First-principles data

PBEsol predicts that the (11-20) surface of Cd2MgS3 (space group P3m1) (8.2 Å film) has an IP of 6.2 eV.

PET-OMAD-S (machine-learned potential) gives substitutional Mo on the Ta site in TaNbC2 (space group P3m1, No. 156) (sublattice concentration 1/9) a substitution energy of -0.1 eV.

rev-vdW-DF2 predicts that NbSSe (space group R3m, No. 160) has a ΔEf of -1.1 eV/atom.

LDA gives the neutral O interstitial in BiSb3Se6 (space group Cm, No. 8) (30-atom host supercell, chemical potentials taken from the elemental phases) (remark: doubtful: it includes the strain energy of another functional's geometry) a formation energy E_f of -0.5 eV.

PBEsol predicts that substitutional N on the O site (next to 1 Ru) in KLaRuO4 (space group I4mm, No. 107) (12.5% N doping, +3% biaxial strain in the (001) plane) has a lattice constant a of 3.970 Å, a c-axis lattice parameter of 12.28 Å, a mean separation between the doped site and its nearest neighbour (NN) of 1.841 Å and an atomic volume change ΔΩ/Ω0 of 0.010 %.

optB88-vdW predicts that Pt2Ge3 (space group Pnma) (remark: doubtful: it includes the strain energy of another functional's geometry) has a ΔEf of -0.3 eV/atom.

Stillinger-Weber (force field) predicts that Cd3HgZnTe5 (space group Cm, No. 8) (remark: without LO-TO splitting) has a highest-frequency Γ mode without LO–TO splitting of 256 1/cm.

PBE predicts that Hf2TiCN2 (space group P3m1, No. 156) has an average DOS within approximately ±0.4 eV of the Fermi level of 0.294 states/eV per atom.